Simulation summary

With PBEsol ΔSCF on r2SCAN+rVV10 geometries, we obtain for a surface N atom (bonded to H, and to C of the adsorbate; 2.0 Å above the adsorbate-free surface's top heavy atom) beside reacted CO (turned into CH2NO (with NH2 from the slab, on Si)) on α-cristobalite SiO2(101) with 4.9 NH2 per nm² (coverage 0.61 per nm²) (remark: its lab check passed, but had no case like this; one of several forms of this termination; the surface is metastable, as it has a lower form; other products may be lower; less sure, as electrons probably drifted into a level that the hole pulls down) a N 1s core-level binding energy (CLBE, from the surface's pre-adsorption vacuum level, aligned to one measured peak) of 402.99 eV.